Calculated properties

Pb2SeS (space group P4/mmm), +1.6% uniaxial strain along [001]; PBE; volume 29 Å³/atom